Calculated properties

Crystal & Space group & System & Theory & Volume [Å³ per atom] \\
\hline
HfNbC2 & P4/nmm, tetragonal & 2 + 2 superlattice & PET-OMAD-S (machine-learned potential) & 12 \\
WMoNSi & Pmm2, orthorhombic & - & r2SCAN+SOC & 13 \\
Mg3ZnO4 & I4/mmm, tetragonal & - & PET-OMAD-S+D3(BJ) (machine-learned potential) & 9 \\
Hf2CN & P-6m2, hexagonal & - & DFT (r2SCAN) & 12 \\